HSE06-D3(BJ)//r2SCAN+rVV10 with a CCSD(T) cluster correction run on (10-10)-oriented β-Si3N4 covered by NH2 and NH species at respective areal densities of 4.5 and 4.5 per nm², etch step (*N)3Si(NH2) + HCl(g) → (*N)3SiCl + NH3(g) (HCl replacing NH2), 1.32 nm² surface cell (remark: r2SCAN+rVV10 missed its lab check on barriers; a higher saddle may lie on the way; a lower path may exist; the saddle covers only a later part of the step; the saddle covers only part of the step) finished: reverse barrier (from the adsorbed products) = 0.72 eV
HSE06 on r2SCAN geometries run on a-In2O3, O atom (bonded to 3 In at 2.03 to 2.09 Å), pristine structure from quench run 6 (remark: such values missed their lab check; a learned potential made the glass) finished: quadrupole coupling C_Q of ¹⁷O = 5.35 MHz
HSE06 ΔSCF on r2SCAN+rVV10 geometries run on α-cristobalite SiO2(101) surface with 4.9 single silanol groups per nm², C atom (in C4H13N2O3Si; bonded to 3 H and N; one of 3 alike) of the adsorbed product of the step O-SiH(NMe2)2* + O3 → O-SiH(NMe2)(NMeCH2-OOOH)* (earlier: SiH(NMe2)3 binds at O-H and loses NMe2 as HNMe2), surface coverage 0.61 nm⁻² (remark: its lab check passed, but had no case like this; the product may have lower forms) finished: core-level C 1s binding energy (from the vacuum level of the adsorbate-free surface, calibrated to one measured line) = 291.42 eV
LAK on r2SCAN geometries run on non-crystalline In–Ga–Zn oxide with [In]:[Ga]:[Zn] = 3:1:1, O atom (bonded to 3 In and 1 Zn; 3.81 Å from the defect) at interstitial H (charge -1; as a hydroxyl; nearest metals Zn at 2.3 Å, In at 2.5 Å, Zn at 2.5 Å, In at 2.7 Å and In at 3.0 Å) (remark: such values missed their lab check; a learned potential made the glass; metals trap two of the electrons, and in HSE06 such forms are almost never as stable as charge +1) finished: quadrupole coupling C_Q of ¹⁷O = 1.60 MHz
r2SCAN+rVV10 run on free-standing ZrO2 slab (parent phase: monoclinic P21/c, orientation: (001), cation layers: 6), 2x1 cell, bare film, Ti-doped at 1 Zr sites, cell area 54 Å², dopants in the central layers (remark: not checked against measurements) finished: solution energy (taking up rutile TiO2 and giving off monoclinic ZrO2) = 0.272 eV per Ti, magnitude of the change on doping in the vacuum-level step = 0.06 eV
HSE06 ΔSCF on r2SCAN+rVV10 geometries run on bare monoclinic HfO2(001), surface Hf atom (bonded to 6 O; 0.9 Å below the adsorbate-free surface's top heavy atom) beside reacted AlMe2(OiPr) (split into C4H10AlO (on Hf and O) and CH3 (on Hf)), coverage 0.95 per nm² (remark: its lab check passed, but had no case like this; the surface is metastable, as it has a lower form; other products may be lower; less sure for a transition metal in a compound) finished: core-level Hf 4f7/2 binding-energy shift (relative to the substrate's own line) = 0.11 eV
HSE06 run on zircon-type ZrSiO4, lanthanum substituting for zirconium, charge +1, spin 1, about C1 symmetry, nucleus: O with 1 Si at 1.66 Å and 2 Zr at 2.23 to 2.29 Å, 5.67 Å from the atom with the most spin (remark: the defect's images may have set the spin's place) finished: principal ¹⁷O hyperfine value (smallest in size) = 5.77 MHz, principal ¹⁷O hyperfine value (middle in size) = 6.42 MHz, principal ¹⁷O hyperfine value (largest in size) = -80.0 MHz, core-polarization part of the isotropic ¹⁷O hyperfine coupling = 24.3 MHz
r2SCAN + harmonic transition-state theory run on Mo3Al in Pm-3n, helium diffusing interstitially, p(He) = 1 bar, dilute-solution approximation, compound formation neglected (remark: not checked against measurements) finished: log10 of the permeability in atoms/(m s) (100 °C) = -56.2, log10 of the permeability in atoms/(m s) (400 °C) = -24.0, log10 of the permeability in atoms/(m s) (800 °C) = -9.0
harmonic transition-state theory on RPBE//rev-vdW-DF2 run on Cl–H bond scission in adsorbed HCl on Mo(110) with a Cl precoverage of 8.0 × 10^14 cm⁻², surface cell area 1.12 nm² (remark: an adsorbed state may be short-lived; the layer rearranges into a higher form than its reference, and a lower one may exist; the saddle is mainly another motion than the bond's breaking) finished: log10 of the forward rate constant in s⁻¹ (200 °C) = 3.2, log10 of the forward rate constant in s⁻¹ (300 °C) = 4.6, log10 of the forward rate constant in s⁻¹ (400 °C) = 5.7
RPBE//rev-vdW-DF2 run on reaction Ru(acac)2* → Ru(CH3C(O)CHC(CH2)O)(acac)* + H* on Al/Ru-terminated RuAl(110), acac: acetylacetonate (remark: this method puts whole depositions too far uphill) finished: reaction energy (each species adsorbed separately) = 0.11 eV
ωB97X-D3(BJ) run on the reactant complex of the gas-phase ligand exchange Sn(CH3)3Cl + Al(CH3)3 → Sn(CH3)4 + Al(CH3)2Cl, singlet finished: Sn-Cl distance (bond that the reaction breaks) = 2.40 Å, Sn-Cl Mayer bond order (bond that the reaction breaks) = 0.72, Al-C distance (bond that the reaction breaks) = 1.98 Å, Al-C Mayer bond order (bond that the reaction breaks) = 1.00, Sn-C distance (bond that the reaction forms) = 3.78 Å, Sn-C Mayer bond order (bond that the reaction forms) = 0.00
r2SCAN+rVV10 run on Ga2O3 (amorphous), reaction Ga-O + H2 → Ga-H + H-O of one molecule with one Ga-O bond, representative scissile bond of 1.87 Å, attacked Ga center 4-fold coordinated by O, departing O 3-fold by Ga, angled 111° and 121° from that bond (remark: a learned potential made the glass; other bonds change too; reducing the cations instead may be far more favourable) finished: zero-point correction to the reaction energy (from the free gas and the empty glass) = 0.24 eV